Within HSE06, C2H8Cl6CuNZr (P21/c) is found to have a theoretical direct band gap of 3.66 eV and a theoretical band-gap energy (incl. SOC) of 3.63 eV.

Na2CdGeSe4 (C2) was studied in HSE06, where its theoretical direct band gap equals 2.45 eV and its theoretical band-gap energy (incl. SOC) equals 2.41 eV.